the reaction MoH2Cp2* → MoH2(cyclo[CCHCHCHCH])(Cp)* + H* on Mo(110) precovered with 11.4 H per nm² (1.75 nm² cell) was studied in harmonic transition-state theory on r2SCAN+rVV10//rev-vdW-DF2 (remark: the same calculation in rev-vdW-DF2 missed its lab check on clean surfaces' barriers; an adsorbed state may be short-lived; the barrier may be far too high, as the path may not begin at the reactant's lowest pose; may be too fast, as any rise to the separated fragments isn't counted), where its log10 of the forward rate coefficient in s⁻¹ at 200 °C equals 4.0, its log10 of the forward rate coefficient in s⁻¹ at 300 °C equals 5.6 and its log10 of the forward rate coefficient in s⁻¹ at 400 °C equals 6.7.
*BH3 → *BH2 + *H over Ru(10-15) was studied in harmonic transition-state theory on RPBE//rev-vdW-DF2, where its log10 of the forward rate coefficient in s⁻¹ at 200 °C equals 12.9, its log10 of the forward rate coefficient in s⁻¹ at 300 °C equals 12.9, its log10 of the forward rate coefficient in s⁻¹ at 400 °C equals 13.0, its log10 kb (s⁻¹ per site, unit coverages) at 300 °C equals 8.2 and its log10 γ at 300 °C, γ = reaction probability per gas-surface collision equals 0.0.